Simulation summary

Crystal & Space group & System & experiment & Theory & Remark & Result \\
\hline
WPtAu & P4/nmm & - & - & PET-OMat-S (machine-learned potential) & - & bulk modulus 196 GPa \\
zinc sulfide & P3m1 & Ta substitutional on Zn (Ta$_\text{Zn}$) (site 2 of 8), 1 out of 24 & undoped ZnS (phase not stated): band gap = 3.7 eV (298 K) & r²SCANh & - & calculated widest gap near the Fermi level 1.256 eV; net spin moment of the cell 3 μB; largest spin moment on one atom 1.367 μB \\
Ta$_{7}$Mo & P2/m & Ti substitutional on Ta (Ti$_\text{Ta}$) (site 2 of 4), 1 out of 28 & - & HSE & - & density of states within about 0.4 eV of the Fermi level 0.915 states/eV per atom \\
CoPd$_{3}$Ni$_{4}$(100) surface & I4/mmm & 7.4 Å thick layer & - & HISS & doubtful: the cells may be in different spin or electronic states, so their differences needn't come from the stated change & net magnetic moment 0.75 μB per atom \\
La2Sc2N2O3 & Cm & - & - & HSE & - & calculated band gap 2.65 eV \\
PtSbAs & P2$_{1}$3 & neutral Sb on the As site (Sb$_\text{As}$), periodic cell with 48 atoms & - & GGA-PBEsol & - & calculated gap between filled and empty levels 0.000 eV \\
CaV2O6 & C2/c & (110) surface, 14.0 Å film & - & GGA-PBEsol & - & electron affinity 3.92 eV \\
ScNbB$_{3}$ & Cmcm & - & - & PET-MAD-S 1.6 (machine-learned potential) & - & formation energy -0.92 eV per atom \\
TaV$_{5}$W$_{6}$(001) surface & Immm & 13.0 Å thick layer & - & HSE & doubtful: it includes the strain energy of another functional's geometry & surface energy 3.36 J/m² \\
rhombohedral aluminum carbide & - & Sb substitutional on Al (Sb$_\text{Al}$) (site 1 of 2), 1 out of 28 & - & GGA-PBEsol & - & substitution energy 5.08 eV \\
CsO$_{3}$Cl(11$\bar{2}$0) surface & R3m & 12.7 Å thick layer & - & AM05 & - & calculated smallest direct gap 4.910 eV \\
Ti$_{2}$Ir$_{6}$B & Fm$\bar{3}$m & neutral Ir-site vacancy (V$_\text{Ir}$), periodic cell with 36 atoms & - & HSE & - & density of states within about 0.4 eV of the Fermi level 0.269 states/eV per atom \\
TaSn2SSe5 & Cm & - & - & rVV10 & - & calculated band gap 0.00 eV \\
BaPd$_{3}$Ge & Imma & Ag substitutional on Pd (Ag$_\text{Pd}$) (site 2 of 2), 1 out of 18 & - & r²SCAN & - & lattice constant a 5.797 Å; lattice constant b 9.449 Å; lattice constant c 8.027 Å; mean distance from the doped site to its 6 nearest neighbours 2.758 Å; change in volume per atom 0.897 % \\
CrMnAs & P4/nmm & V substituting for Mn, 1 in 8 & - & r²SCAN & doubtful: it includes the strain energy of another functional's geometry & substitution energy -0.15 eV \\
Ag2Cu3NiSn2 & Pm & neutral Ag vacancy (next to 2 Ag, 4 Cu, 2 Ni and 4 Sn), 32-atom cell & - & SOGGA & - & density of states within about 0.4 eV of the Fermi level 0.399 states/eV per atom \\
RbCdInCl6 & P312 & (11-20) surface, 10.0 Å film & - & DFT-LDA & doubtful: it includes the strain energy of another functional's geometry & surface energy 0.28 J/m² \\
ZnBi2F12 & P-1 & sheet, 1 layer & - & DFT-LDA & doubtful: it includes the strain energy of another functional's geometry & formation energy -1.89 eV per atom \\
Ti4Zn & I4/mmm & neutral Ti vacancy (next to 12 Ti), 25-atom cell & - & HSE & - & density of states within about 0.4 eV of the Fermi level 0.738 states/eV per atom \\
diplatinum silicide & P31m & Sc substitutional on Pt (Sc$_\text{Pt}$) (4-fold site), 1 out of 18 & - & GGA-PBEsol & - & substitution energy -0.04 eV \\
Mn$_{2}$Ni$_{3}$Si & P6$_{3}$/mmc & Sn substitutional on Si (Sn$_\text{Si}$), 1 out of 6 & - & r²SCAN & - & substitution energy 1.81 eV \\
Sr2MgH6 & P-3m1 & - & - & DFT-LDA & - & formation energy -0.61 eV per atom \\
Ti$_{10}$Si$_{7}$ & P$\bar{3}$1m & Ga substitutional on Si (Ga$_\text{Si}$) (12-fold site), 1 out of 14 & - & r²SCAN & - & density of states within about 0.4 eV of the Fermi level 0.710 states/eV per atom \\
SnSi4 & Cm & Ge substituting for Si (site 2 of 5), 1 in 24 & - & DFT-LDA & - & calculated gap between filled and empty levels 0.031 eV \\